DFT results

[DFT (r2SCAN)] monoclinic AlMnLi2H6 (P21/c, no. 14): ρ = 2.41 g/cm^3, energy relative to competing phases = 140 meV atom⁻¹, atomisation energy per atom = 2.51 eV atom⁻¹
[r2SCAN+rVV10] monoclinic VLiF3 (P21/c, no. 14): calculated minimum direct band gap = 2.94 eV
[mBJ] TiRhAs (F-43m): calculated difference between the lowest direct gap and the fundamental band gap in mBJ = 0.90 eV
[DFT (r2SCAN)] tetragonal TiZrGe (I4/mmm, no. 139): ΔE_f = -0.82 eV atom⁻¹